Computed values

Within DFT (r2SCAN), a V_In^{×} center (11-fold site) in tetragonal CaIn5Mn [P4/mmm] (supercell of 28 atoms) is found to have an electronic density of states near the Fermi level (within about 0.4 eV) of 0.445 states/eV per atom, a spin polarization ratio near the Fermi energy of -0.71 %, a net magnetic moment of the simulation cell (spin only) of 0.204 μB and a highest spin moment of any atom of 4.002 μB.
Within DFT (r2SCAN), orthorhombic Li2N12NaNb3Sc6 [Fmm2] (remark: doubtful) is found to have a m_h* (harmonic average over directions) of 1.206 m0.
Within DFT (r2SCAN), tetragonal Ag5Al2(1 1 0) [I4/mmm] (4.3 Å thick) is found to have an average nearest-neighbour interatomic distance of 2.672 Å, a separation of the film's two opposite outermost atomic planes of 2.416 Å and a minimum interatomic distance of 2.635 Å.
A Ge_Fe center in bcc iron [Im-3m] (substituted fraction x = 1/32) was studied in MACE-MPA-0 (machine-learned potential), where its ΔE_sub equals -0.52 eV.
A nanosheet of GaIn5Se5Te was studied in BEEF-vdW, where its calculated width of the largest electronic gap close to E_F equals 1.355 eV and its calculated HOMO-LUMO gap equals 1.355 eV.
A slab model of the (001) surface of Ag5Sc6Sn (thickness ≈ 7 Å, indexed as {110} in the underlying cubic cell) was studied in DFT-PBEsol, where its a-axis length equals 4.807 Å, its b-axis lattice constant equals 6.837 Å, its average nearest-neighbour interatomic distance equals 2.878 Å and its distance between the outermost atomic planes equals 4.891 Å.
tetragonal Fe2Si2Zr(1 0 0) [I4/mmm] (3.8 Å thick) was studied in DFT-PBEsol, where its WF equals 4.63 eV.
orthorhombic Ag2S3Si [Cmc2_1] was studied in DFT-PBEsol, where its average volume per atom equals 20.5 A^3/atom.
Within hybrid DFT (HSE06), a Cl_C center (site 2 of 2) in hexagonal graphite (carbon) (2.78% Cl doping) (remark: doubtful: a missing or small moment may come from starting with too little spin, or none) is found to have a net magnetic moment of the simulation cell (spin only) of 0.000 μB and a highest spin moment of any atom of 0.000 μB.
Hg substituting for Zn in CdZnGeO4 [Imma] (1 in 4) was studied in DD-RSH-CAM, where its calculated width of the largest electronic gap close to E_F equals 3.071 eV and its calculated HOMO-LUMO gap equals 3.071 eV.
A V_Sn^{×} center in tetragonal BiPd9Sn2 [P4/mmm] (supercell of 24 atoms) was studied in DFT (r2SCAN), where its electronic density of states near the Fermi level (within about 0.4 eV) equals 0.565 states/eV per atom.
Within DFT (LDA), a nanosheet of monoclinic S2SnZn [Cm] (2-layer slab) is found to have an electron effective mass of 0.35 m0.
Within HISS+SOC, monoclinic IrNiY2(0 1 0) [P2_1/m] (4.1 Å thick) is found to have a WF of 3.28 eV.
The (010) surface of TiNb2Mo6 [P-1] (13.3 Å film) was studied in DFT (r2SCAN), where its WF equals 4.48 eV.
Within hybrid DFT (HSE06), tetragonal ordered BeSe0.5Te0.5(1 1 0) [I-42d] (11.4 Å thick) is found to have an E_vac − E_VBM of 6.11 eV.
Within OFR2, In substituting for Mo (site 2 of 2) in VMo2TaS8 [Pmm2] (1 in 4) (remark: doubtful: it includes the strain energy of another functional's geometry) is found to have a ΔE_sub of 4.06 eV.